fluorinated ($\bar{1}$11) surface of monoclinic HfO$_2$ with 18.3 F atoms per nm², surface F atom (bonded to Hf; 0.5 Å below the adsorbate-free surface's top heavy atom) beside intact adsorbed ZnEt2, coverage 0.76 per nm² by r2SCAN on r2SCAN+rVV10 geometries (remark: the surface is metastable, as it has a lower form; a bond of the surface opens) → initial-state Bader charge of F (no core hole) -0.68 e, QTAIM charge of F in the presence of the core hole, including the hole's charge 0.05 e